DFT results

Zn-site-doped ZnO (P63mc, [Mo]/([Mo]+[Zn]) = 6.25%, N_Mo = 2.6×10²¹ cm⁻³) (periodic neutral dopants, r2SCAN lattice of the undoped material, dopant site symmetry m, SOC not included) was studied in LAK on r2SCAN geometries (remark: not checked against measurements; another form is close in energy, and other methods may prefer it), where its mean energy of the 2nd-lowest spin-minority Mo d-like level in the CB above the VB edge equals 4.60 eV, its second-lowest minority-spin Mo d conduction-band level, bottom above the VBM equals 3.95 eV, its upper edge of the second-lowest minority-spin Mo d level in the conduction band relative to the VBM equals 6.47 eV, its filling of the second minority-spin Mo d level counted up from the lowest, in the conduction band equals 0.0 % and its Mo character of the second-lowest minority-spin Mo-d level in the CB equals 61 %.